crystal & case & method & remark & log10 k_fwd (s⁻¹) at 200 °C & log10 k_fwd (s⁻¹) at 300 °C & log10 k_fwd (s⁻¹) at 400 °C \\
\hline
the reaction CH3CH2I* → CH3CHI* + H* on Rh(111) precovered with 2.5 Me-amd per nm² & 1.57 nm² cell, Me-amd: N,N'-dimethylacetamidinate & harmonic transition-state theory on RPBE//rev-vdW-DF2 & the barrier may be too high, as the path starts above the reactants' lowest state; the reactant is unbound in this method, so this means little & -6.7 & -3.6 & -1.3 \\